First-principles data

DFT-r2SCAN gives polar orthorhombic (Pca21) Hf0.5Zr0.5O2 with Si on 6.25% of the cation sites and uncompensated vacancies on 3.12% of the O sites (stress-free, one quasi-random Hf15Zr15Si2O62 cell) (remark: not checked against measurements; the polar phase is strongly distorted) a direction-averaged clamped-strain static permittivity of 27.2, an ε_∞ (mean) of 5.06, a static dielectric tensor component ε_11 at fixed strain, with 1 along the long axis a of 19.6, a static relative permittivity ε_r along the b axis at constant strain of 29.3 and a polar-axis (c) static dielectric constant, strain-clamped of 32.9.